Calculated properties

adsorbate-free monoclinic ZrO2(-111), reaction Hf(NMe2)3* → Hf(NMe2)2* + NMe2* (further dissociation; following Hf(NMe2)4 → Hf(NMe2)3* + NMe2*; the grafted Hf is bonded to three O of the surface), lateral cell area of 1.33 nm²
functional: RPBE//r2SCAN+rVV10
remark: not checked against measurements
activation energy: 1.95 eV
ΔE‡_rev: 0.25 eV

pristine GaAs (110) facet, surface Ga atom (bonded to 3 As, and to N of the adsorbate; 0.2 Å below the adsorbate-free surface's top heavy atom) beside intact adsorbed SiMe3(NMe2), coverage 0.74 × 10¹⁴ cm⁻²
functional: r2SCAN on r2SCAN+rVV10 geometries
Q_Bader of Ga (ground state): 0.83 e
Bader charge on Ga in the core-hole state, including the charge of the hole: 0.79 e